Within GGA-PBEsol, CuGe2P3 [Cc] is found to have a heat of formation of -0.11 eV per atom.
Within BEEF-vdW, Pt2Ga5 [R-3m] (remark: doubtful: it includes the strain energy of another functional's geometry) is found to have a heat of formation of -0.39 eV per atom.